According to r²SCAN+rVV10, Pt2Bi3Sb [P2_1] has a bulk modulus of 103 GPa.
According to DFT-r2SCAN, CsPb2F7 [Cmmm] has a nearest neighbours (Pb–F) of 2.24 Å and a nearest neighbours (Cs–F) of 3.14 Å.
According to DFT-r2SCAN, Y2Mg [P4/mmm] has an interband ε2 (3 eV) of 9.4 and an interband ε2 (5 eV) of 4.4.
At the DFT-r2SCAN level, Ag5F2 [C2/m] shows an electrons per atom (filled shells, Ag 4d) of 9.9, a band centre from the Fermi level (filled shells, Ag 4d) of -4.00 eV, an electrons per atom (filled shells, F 2p) of 5.7 and a band centre from the Fermi level (filled shells, F 2p) of -4.50 eV.
According to DFT-r2SCAN, BaAg2In2 [C2/c] has an interband ε2 (0.5 eV) of 77, an interband ε2 (0.75 eV) of 55, an interband ε2 (1 eV) of 37, an interband ε2 (1.25 eV) of 24, an interband ε2 (1.5 eV) of 17 and an interband ε2 (2 eV) of 13.
At the r²SCAN+rVV10 shifted to the HSE06 gap level, LiAg2PdBr6 [P1] shows a refractive index at 589 nm (at 8° from a) of 1.85, a refractive index at 589 nm (at 27° from c) of 2.46 and a refractive index at 589 nm (at 36° from b) of 2.55.
According to DFT-r2SCAN, Rb2BeGeO4 [Fddd] has an electron mass (along a) of 0.42 m_e, an electron mass (along b) of 0.45 m_e and an electron mass (along c) of 0.50 m_e.
According to DFT-r2SCAN, Nb2Au [P4/nmm] has an interband ε2 (0.5 eV) of 48, an interband ε2 (0.75 eV) of 42, an interband ε2 (1 eV) of 34, an interband ε2 (1.25 eV) of 29, an interband ε2 (1.5 eV) of 27 and an interband ε2 (2 eV) of 29.
According to DFT-r2SCAN, RuRh4Pt7 [P-3m1] has a nearest neighbours (Ru–Pt) of 2.70 Å and a nearest neighbours (Rh–Pt) of 2.73 Å.
At the DFT-r2SCAN level, the 119Sn Mössbauer spectrum of In4GaSn2 [R-3m] shows an isomer shift against CaSnO3 or SnO2 (Sn) of 2.47 mm/s, a quadrupole splitting (Sn) of -0.55 mm/s, a field gradient Vzz (Sn) of 6.61 ×10²¹ V/m² and a field gradient's asymmetry (Sn) of 0.00.
At the r²SCAN+rVV10 level, La3SnO [C2/m] shows a states at the Fermi level of 0.62 per eV per atom.
According to DFT-r2SCAN, ScCoSi3 [Cmmm] has a nearest neighbours (Co–Si) of 2.17 Å and a nearest neighbours (Sc–Si) of 2.87 Å.